- non-crystalline SiO₂ layer over a non-crystalline InGaZnO₄ underlayer, O atom (bonded to 2 Si at 1.59 to 1.61 Å with an angle of 134°; 5.6 Å into the amorphous SiO2 from the interface) in a stack: HSE06 (remark: one small model of the interface) O IAO charge (ground state) -0.93 e
- amorphous HfO2 on amorphous In3GaZn2O8, O atom (bonded to 1 Ga at 1.90 Å, 1 Hf at 2.11 Å and 2 In at 2.22 to 2.29 Å; 2.4 Å from the defect's centre; 1.2 Å into the amorphous In3GaZn2O8 from the interface) at an O vacancy (charge 0; 1.6 Å into the amorphous In3GaZn2O8 from the interface) in a stack: HSE06 (remark: one small model of the interface) O IAO charge (ground state) -0.80 e